Computed values

With r2SCAN+rVV10, we obtain for a free-standing α-Al$_2$O$_3$(0001) slab (corundum, R$\bar{3}$c) with 7 cation layers (1 Y on Al sites per 78 Å² surface cell, in the first cation layer, 2×2 supercell, bare, hkl referred to 4.8 × 4.8 × 13.0 Å) (remark: not checked against measurements) a mean change on doping in the bond vectors of cation layer 1, counted from the face near the dopants of 0.13 Å, a mean change on doping in the bond vectors of cation layer 2, counted from the face near the dopants of 0.03 Å, a mean change on doping in the bond vectors of cation layer 3, counted from the face near the dopants of 0.01 Å, a mean change on doping in the bond vectors of cation layer 4, counted from the face near the dopants of 0.01 Å, a mean change on doping in the bond vectors of cation layer 5, counted from the face near the dopants of 0.00 Å and a mean change on doping in the bond vectors of cation layer 6, counted from the face near the dopants of 0.00 Å.
With r2SCAN+rVV10, we obtain for a free-standing (-111) film of 6 cation layers cut from monoclinic (P21/c) HfO2 (with 2 H2O taken up on each face, doped with 2 La for Hf and 1 O vacancy per 44 Å² cell, dopants in the outermost cation layer) (remark: not checked against measurements; includes a lasting rearrangement of the host) a mean change on doping in the bond vectors of cation layer 1, counted from the face near the dopants of 0.54 Å, a mean change on doping in the bond vectors of cation layer 2, counted from the face near the dopants of 0.09 Å, a mean change on doping in the bond vectors of cation layer 3, counted from the face near the dopants of 0.02 Å, a mean change on doping in the bond vectors of cation layer 4, counted from the face near the dopants of 0.01 Å, a mean change on doping in the bond vectors of cation layer 5, counted from the face near the dopants of 0.00 Å and a mean change on doping in the bond vectors of cation layer 6, counted from the face near the dopants of 0.01 Å.
With r2SCAN+rVV10, we obtain for a substrate-free Hf$_{0.5}$Zr$_{0.5}$O$_2$ film 6 cation layers thick, cut parallel to the (101) plane of the tetragonal P42/nmc crystal (indexed on a 3.6 × 3.6 × 5.2 Å cell, Hf and Zr in alternate planes, bare, doped with 1 La for Hf and 1 F for O per 45 Å² cell, dopants in the middle layers) (remark: not checked against measurements; the doped film is only metastable) an average bond-vector distortion on doping, cation layer 1 from the surface, two-face average of 0.15 Å, an average bond-vector distortion on doping, cation layer 2 from the surface, two-face average of 0.14 Å and an average bond-vector distortion on doping, cation layer 3 from the surface, two-face average of 0.21 Å.
Calculations on an unsupported (101) thin film of I41/amd anatase TiO$_2$ with a thickness of 6 metal-atom layers (2×1 surface cell, unpassivated surfaces, 2 In_Ti and 1 V_O per 39 Å² supercell, dopants in the first (outermost) cation layer) with r2SCAN+rVV10 (remark: not checked against measurements) yield a mean change on doping in the bond vectors of cation layer 1, counted from the face near the dopants of 0.95 Å, a mean change on doping in the bond vectors of cation layer 2, counted from the face near the dopants of 0.17 Å, a mean change on doping in the bond vectors of cation layer 3, counted from the face near the dopants of 0.06 Å, a mean change on doping in the bond vectors of cation layer 4, counted from the face near the dopants of 0.02 Å, a mean change on doping in the bond vectors of cation layer 5, counted from the face near the dopants of 0.01 Å and a mean change on doping in the bond vectors of cation layer 6, counted from the face near the dopants of 0.01 Å.